DFT results

| formula | space group | system | theory | result |
|---|---|---|---|---|
| Ba4O3 | P-43m | +3.6% (111) biaxial strain, out-of-plane dimension fixed | HSE06 | computed lowest direct band-gap energy E_dir 0.620 eV; elastic strain energy 19.30 meV per atom; half-trace of the in-plane stress tensor (compression negative) 2.524 GPa |
| ordered AgGaS0.5Se1.5 | C2 | - | r2SCAN | heat of formation -0.6 eV/atom |